| crystal | space group | system | functional | remark | result |
|---|---|---|---|---|---|
| ZnS | F-43m | extrinsic Frank partial, partial with b = 1/3⟨111⟩ bounding a (111) stacking fault, ξ ∥ ⟨110⟩, lowest-energy core of those found, dipole supercell with cores 19 Å apart | dielectric-dependent r2SCAN hybrid on r2SCAN geometries | not checked against measurements | average line energy of the S- and Zn-terminated dislocation cores, sum of core, elastic strain and fault terms 1.088 eV/Å |
| GaP | F-43m | Lomer dislocation, Burgers vector 1/2⟨110⟩, line along ⟨110⟩, glide plane (001), core structure: 5/7 ring, dipole array with cores 19 Å apart | HSE06 on r2SCAN geometries | not checked against measurements; the crystal between the cell's cores is strongly sheared | average dislocation energy per unit length for the gallium and phosphorus cores, core and elastic terms included 1.189 eV/Å |
| Hf | P63/mmc | prism-plane a-type edge dislocation, b = 1/3⟨11-20⟩, line direction [0001], slip plane (1-100), dislocation dipole with 24 Å core separation | GGA-PBEsol | not checked against measurements | dislocation line energy (core + elastic) 0.890 eV/Å; prelogarithmic factor Kb²/4π 0.364 eV/Å; dislocation excess volume per unit length 2.4 Å³/Å |
| Ge | Fd-3m | perfect dislocation with an angle of 60° between Burgers vector and line direction, Burgers vector 1/2⟨110⟩, line along ⟨110⟩, glide plane (111), core structure: glide set, with a 5/7 ring and its core atoms paired along the line, dipole array with cores 20 Å apart | dielectric-dependent r2SCAN hybrid on r2SCAN geometries | not checked against measurements; the cell has little or no gap, so it may not be converged; an electronic state is unsure | dislocation line energy (core + elastic) 0.958 eV/Å |
| AlP | F-43m | perfect 60° dislocation, Burgers vector 1/2⟨110⟩, line along ⟨110⟩, glide plane (111), core structure: glide set, with a 5/7 ring and a single period, dipole array with cores 19 Å apart | r²SCAN | not checked against measurements | average dislocation energy per unit length for the aluminum and phosphorus cores, core and elastic terms included 1.146 eV/Å; prelogarithmic factor Kb²/4π 0.482 eV/Å; ΔV/L, averaged over the Al and P cores 0.2 Å³/Å |
| CdTe | F-43m | 30° Shockley partial, Burgers vector 1/6⟨112⟩, line along ⟨110⟩, glide plane (111), core structure: shuffle set, without the glide set's core column, dipole array with cores 21 Å apart | dielectric-dependent r2SCAN hybrid on r2SCAN geometries | not checked against measurements; the cell has little or no gap, so it may not be converged | average line energy of the Cd- and Te-terminated dislocation cores, sum of core, elastic strain and fault terms 0.473 eV/Å |
| Ag | Fm-3m | 60° dislocations with b = 1/2⟨110⟩, 1/2⟨110⟩(111) slip system, dislocation line along ⟨110⟩, dipole array with a core–core distance of 25 Å | GGA-PBEsol | not checked against measurements | dislocation line energy (core + elastic) 0.421 eV/Å; prelogarithmic factor Kb²/4π 0.207 eV/Å; dislocation excess volume per unit length 3.1 Å³/Å |
| ZnTe | F-43m | full screw dislocation, Burgers vector 1/2⟨110⟩, line along ⟨110⟩, core structure: shuffle set, in the middle of a six-membered ring, dipole array with cores 21 Å apart | HSE06 on r2SCAN geometries | not checked against measurements | dislocation line energy (core + elastic) 0.511 eV/Å |